Simulation summary

formula; symmetry; functional; formation energy [eV per atom]
LiGaSe2; P-4m2; SevenNet-l3i5 (machine-learned potential); -0.90